{"compound": "amorphous In-Ga-Zn-O (In:Ga:Zn = 2:3:1)", "system": "Ga atom (bonded to 4 O; 3.28 Å from the defect) at interstitial H (charge +1; as a hydroxyl; nearest metals Ga at 2.5 Å, In at 2.6 Å, Zn at 2.7 Å, In at 2.8 Å and Ga at 2.8 Å)", "method": "DFT (r2SCAN)", "remark": "not checked against measurements; a learned potential made the glass; without the cell's charged background, about 0.2 eV higher per unit of positive charge; with the core hole its sign may differ", "initial-state gallium 1s core-electron binding energy minus its mean value in the film without defects [eV]": -0.15, "initial-state Ga 1s core-level shift (CLS) from the same atom's binding energy in the pristine structure [eV]": -0.22}
{"compound": "amorphous In-Ga-Zn-O (In:Ga:Zn = 1:4:1)", "system": "Ga atom (bonded to 5 O; 3.80 Å from the defect) at an O vacancy (charge 0; the missing O was bonded to 1 In and 3 Ga; nearest metals Ga at 1.5 Å, Ga at 2.0 Å, Ga at 2.4 Å, In at 2.5 Å and Ga at 3.2 Å)", "method": "DFT (r2SCAN)", "remark": "not checked against measurements; a learned potential made the glass; with the core hole its sign may differ", "initial-state gallium 1s core-electron binding energy minus its mean value in the film without defects [eV]": -0.15, "initial-state Ga 1s core-level shift (CLS) from the same atom's binding energy in the pristine structure [eV]": -0.07}